We ran HISS on a $\mathrm{Se_{S}}$ center (site 2 of 3) in a sheet of ordered WS$_{1.5}$Te$_{0.5}$ (dopant: Se, 8.33%) (remark: doubtful) and found that its ionization potential (IP) is 6.43 eV.

When the (001) surface of K2NiF4 (space group I4/mmm) (13.0 Å film) is calculated with PBEsol (remark: not the ground state), the ionization potential (IP) is 3.75 eV.

When the (001) facet of monoclinic barium titanium sulfide (BaTiS$_{4}$) (space group C2/c, No. 15) (5.6 Å thick layer) is calculated with PBEsol, the ionization potential (IP) is 5.09 eV.

When rhombohedral ZnIn$_{4}$P$_{4}$S(11-20) (space group R3m, No. 160) (4.1 Å thick layer) is calculated with HSE12s, the ionization potential (IP) is 5.88 eV.

We ran mTASK on the (010) facet of monoclinic lithium barium zirconium sulfide (Li$_{2}$Ba$_{2}$ZrS$_{5}$) (space group C2/m, No. 12) (4.0 Å thick layer) and found that its ionization potential (IP) is 5.47 eV.

When monazite-type strontium selenate(001) (10.4 Å thick layer) is calculated with LAK, the ionization potential (IP) is 7.79 eV.

We ran N12-SX on the (10-10) facet of rhombohedral magnesium titanium nitride (MgTiN$_{2}$) (space group R-3m, No. 166) (3.5 Å thick layer) and found that its ionization potential (IP) is 4.33 eV.

When tetragonal K$_{2}$CdGeO$_{4}$(100) (space group I-4, No. 82) (5.9 Å thick layer) is calculated with LDA, the ionization potential (IP) is 4.53 eV.

We ran r2SCAN on trigonal ordered Rb$_{0.5}$K$_{2.5}$As(11-20) (space group P3m1, No. 156) (11.5 Å thick layer) and found that its ionization potential (IP) is 2.32 eV.

When the (010) surface of CdZnO2 (space group Pna21) (13.7 Å film) is calculated with r2SCAN+D3(BJ)-ATM, the ionization potential (IP) is 5.97 eV.

We ran PBEsol on LaOSe$_{2}$Te(101) (space group P4/nmm) (7.9 Å thick) and found that its ionization potential (IP) is 4.15 eV.

We ran PBEsol+SOC on the (010) surface of NaMn3O6 (space group C2/m) (4.2 Å film) and found that its ionization potential (IP) is 5.23 eV.